When gaseous Ta((CH3)3CN)(N(CH3)2)3 (10 Pa mixed with 100 Pa of N2) is calculated with unimolecular rate theory on PBE0-D3(BJ) (remark: the same calculation in ωB97M-V missed its lab check on main-group rates), the log10 of the total one-step unimolecular decomposition rate in s⁻¹ (100 °C) is -14.3, the log10 of the total one-step unimolecular decomposition rate in s⁻¹ (200 °C) is -8.4, the log10 of the total one-step unimolecular decomposition rate in s⁻¹ (300 °C) is -4.2, the log10 of the total one-step unimolecular decomposition rate in s⁻¹ (400 °C) is -0.8 and the temperature at which the total one-step unimolecular decomposition rate reaches 0.01 s⁻¹ is 360 °C. We ran unimolecular rate theory on ωB97M(2)//PBE0-D3(BJ) on gaseous NCCHO (10 Pa in 100 Pa of N2) (remark: the same calculation in ωB97M-V missed its lab check on main-group rates; faster routes may be missing) and found that its log10 of the total one-step unimolecular decomposition rate in s⁻¹ (100 °C) is -24.5, its log10 of the total one-step unimolecular decomposition rate in s⁻¹ (200 °C) is -16.6, its log10 of the total one-step unimolecular decomposition rate in s⁻¹ (300 °C) is -11.6, its log10 of the total one-step unimolecular decomposition rate in s⁻¹ (400 °C) is -8.1 and its temperature at which the total one-step unimolecular decomposition rate reaches 0.01 s⁻¹ is 710 °C. We ran unimolecular rate theory on CCSD(T)//PBE0-D3(BJ) on gaseous AlH2(acac) (10 Pa in 100 Pa of N2, acac: acetylacetonate) (remark: the same calculation in ωB97M-V missed its lab check on main-group rates) and found that its log10 of the total one-step unimolecular decomposition rate in s⁻¹ (100 °C) is -15.0, its log10 of the total one-step unimolecular decomposition rate in s⁻¹ (200 °C) is -9.1, its log10 of the total one-step unimolecular decomposition rate in s⁻¹ (300 °C) is -5.3, its log10 of the total one-step unimolecular decomposition rate in s⁻¹ (400 °C) is -2.5 and its temperature at which the total one-step unimolecular decomposition rate reaches 0.01 s⁻¹ is 425 °C. When gaseous SiH3F (10 Pa in 100 Pa of N2) is calculated with unimolecular rate theory on r2SCAN-D4//PBE0-D3(BJ) (remark: the same calculation in ωB97M-V missed its lab check on main-group rates), the log10 of the total one-step unimolecular decomposition rate in s⁻¹ (100 °C) is -23.4, the log10 of the total one-step unimolecular decomposition rate in s⁻¹ (200 °C) is -15.8, the log10 of the total one-step unimolecular decomposition rate in s⁻¹ (300 °C) is -10.9, the log10 of the total one-step unimolecular decomposition rate in s⁻¹ (400 °C) is -7.6 and the temperature at which the total one-step unimolecular decomposition rate reaches 0.01 s⁻¹ is 680 °C. We ran unimolecular rate theory on ωB97M-V//PBE0-D3(BJ) on gaseous SiH2F2 (10 Pa in 100 Pa of N2) (remark: this method missed its lab check on main-group rates) and found that its log10 of the total one-step unimolecular decomposition rate in s⁻¹ (100 °C) is -36.5, its log10 of the total one-step unimolecular decomposition rate in s⁻¹ (200 °C) is -25.9, its log10 of the total one-step unimolecular decomposition rate in s⁻¹ (300 °C) is -18.9 and its log10 of the total one-step unimolecular decomposition rate in s⁻¹ (400 °C) is -14.1. When gaseous Al(N(CH3)2)Br2 (10 Pa mixed with 100 Pa of N2) is calculated with unimolecular rate theory on PBE0-D3(BJ) (remark: the same calculation in ωB97M-V missed its lab check on main-group rates), the log10 of the total one-step unimolecular decomposition rate in s⁻¹ (100 °C) is -9.1, the log10 of the total one-step unimolecular decomposition rate in s⁻¹ (200 °C) is -4.3, the log10 of the total one-step unimolecular decomposition rate in s⁻¹ (300 °C) is -1.2, the log10 of the total one-step unimolecular decomposition rate in s⁻¹ (400 °C) is 1.0 and the temperature at which the total one-step unimolecular decomposition rate reaches 0.01 s⁻¹ is 270 °C. We ran unimolecular rate theory on ωB97M(2)//PBE0-D3(BJ) on gaseous Al(N(CH3)2)2Cp (10 Pa mixed with 100 Pa of N2) (remark: the same calculation in ωB97M-V missed its lab check on main-group rates) and found that its log10 of the total one-step unimolecular decomposition rate in s⁻¹ (100 °C) is -12.3, its log10 of the total one-step unimolecular decomposition rate in s⁻¹ (200 °C) is -6.9, its log10 of the total one-step unimolecular decomposition rate in s⁻¹ (300 °C) is -3.4, its log10 of the total one-step unimolecular decomposition rate in s⁻¹ (400 °C) is -0.9 and its temperature at which the total one-step unimolecular decomposition rate reaches 0.01 s⁻¹ is 350 °C. When gaseous SiH2I2 (10 Pa mixed with 100 Pa of N2) is calculated with unimolecular rate theory on CCSD(T)//PBE0-D3(BJ) (remark: the same calculation in ωB97M-V missed its lab check on main-group rates), the log10 of the total one-step unimolecular decomposition rate in s⁻¹ (100 °C) is -20.5, the log10 of the total one-step unimolecular decomposition rate in s⁻¹ (200 °C) is -13.5, the log10 of the total one-step unimolecular decomposition rate in s⁻¹ (300 °C) is -9.0, the log10 of the total one-step unimolecular decomposition rate in s⁻¹ (400 °C) is -5.9 and the temperature at which the total one-step unimolecular decomposition rate reaches 0.01 s⁻¹ is 595 °C.